1. gas-phase dissociative ionization e⁻ + AlH(NMe2) → Al(NMe2)⁺ + H + 2 e⁻: PBE0-D3(BJ)//ωB97X-D3(BJ) (remark: not checked against measurements) thermodynamic threshold (T = 0 K) 9.50 eV